[ωB97M-V//ωB97X-D3(BJ)] the gas-phase dissociative electron attachment e⁻ + BF(OH)2 → BF(OH)⁻ + OH (remark: not checked against measurements): thermochemical threshold energy at 0 K = 5.52 eV
[PBE0-D3(BJ)//ωB97X-D3(BJ)] dissociative electron ionisation of isolated NiCl2(OH2) (products: NiCl2, H2O⁺, 2 e⁻) (remark: not checked against measurements): thermochemical threshold energy at 0 K = 13.14 eV
[ωB97M-V//ωB97X-D3(BJ)] gas-phase dissociative ionization e⁻ + Al(vinyl)2 → Al(vinyl)⁺ + C2H3 + 2 e⁻ (remark: not checked against measurements): thermochemical threshold energy at 0 K = 9.91 eV
[PBE0-D3(BJ)//ωB97X-D3(BJ)] gas-phase dissociative electron attachment e⁻ + PH2(SMe) → PH(SMe)⁻ + H (remark: not checked against measurements): thermochemical threshold energy at 0 K = 1.79 eV